Calculated properties

## BaTi4O9 (Pmmn)
Boltzmann equation in r2SCAN results
fraction of the phonon thermal conductivity carried by interband tunneling at room temperature (r2SCAN BTE): 29.36 %
ratio of maximum to minimum directional lattice thermal conductivity at room temperature from the Boltzmann transport equation with the r2SCAN functional: 2.17
lattice thermal conductivity along the least conductive direction at room temperature (BTE, r2SCAN): 1.62 W/m·K
mean relative phonon linewidth at room temperature (BTE, r2SCAN): 4.16 %
directionally averaged lattice contribution to the thermal conductivity at room temperature (DFT, r2SCAN): 2.36 W/m·K
measured: thermal conductivity 0.02 W/(cm K) (ceramic, 298 K)

## wurtzite-derived beryllium silicon nitride
hybrid DFT (HSE06) results
calculated energy gap: 6.49 eV

## L10 PdZn
DFT (r2SCAN) results
G: 61 GPa
tensile modulus: 162 GPa

## cubic calcium hexafluorozirconate
hybrid DFT (HSE06) results
calculated direct gap E_g^dir: 9.26 eV

## Pd5Au2Sn (I4/mmm)
r2SCAN+rVV10 results
volumetric mass density: 13.68 g/cm3
energy above the lowest-energy combination of other phases: -17 meV atom⁻¹
crystal binding energy relative to isolated atoms: 4.50 eV per atom
total DOS at the Fermi energy: 0.17 per eV per atom

## alpha-cristobalite silica
the Bethe-Salpeter equation for an X-ray absorption spectrum (on r2SCAN's bands) results
BSE-calculated cross-section σ at the first peak of the oxygen K-edge NEXAFS spectrum: 3.03 Mb

## hexagonal Ca9Mg4Ni (#194)
r2SCAN, from the optical spectrum results
plasma frequency ω_p of the free electrons: 2.59 eV

## CuAu-type In0.5Ga0.5As
derived from AMSET without the carriers' screening of phonons (r2SCAN's bands fitted to HSE06's, with spin-orbit coupling), and from the phonons' Boltzmann equation (r2SCAN+rVV10) results
dimensionless figure of merit at room temperature, optimised over hole concentration, using the computed phonon thermal conductivity: 0.023

## tetragonal SrRh2P2(116) slab (#139)
DFT (r2SCAN) results
work function Φ: 3.48 eV

## β-ThNi2P2
r2SCAN+rVV10 results
G: 77 GPa
tensile modulus: 201 GPa

## hexagonal NaNi3S3 (#176)
r2SCAN+rVV10 results
spin polarization of the current (negative for minority spin): 0.00 %
square root of the Fermi-surface average of v_F²: 6.95 10⁵ m/s
ħω_p (minimum over directions): 0.66 eV
product of bulk resistivity and electron mean free path: 50.7 10⁻¹⁶ Ω m²
ρ_0λ along the optimal transport axis: 17.7 10⁻¹⁶ Ω m²
resistivity scaling figure of merit ρ_0 × λ (worst axis): 762.7 10⁻¹⁶ Ω m²

## hexagonal LiTaO2 (#194)
r2SCANh results
calculated energy gap: 2.69 eV